monoclinic HfO2, Au_Hf, net spin 1 μB at charge 0 and 0 μB at charge -1; DD-r²SCAN (remark: one charge is never the lowest (negative U); such values missed their lab check); vertical emission energy if radiative (electron capture at charge 0) 3.46 eV; vertical photoionization energy (electron release from charge -1) 6.26 eV
Si, Se_Si-As_Si complex, net spin 0 μB at charge +1 and 1 μB at charge 0; r2SCAN (remark: depends on the cell's size; such energies were too low in their lab check); vertical emission energy if radiative (electron capture at charge +1) 0.09 eV; vertical photoionization energy (electron release from charge 0) 0.15 eV; vertical emission energy if radiative (hole capture at charge 0) 0.62 eV; vertical photoionization energy (hole release from charge +1) 0.68 eV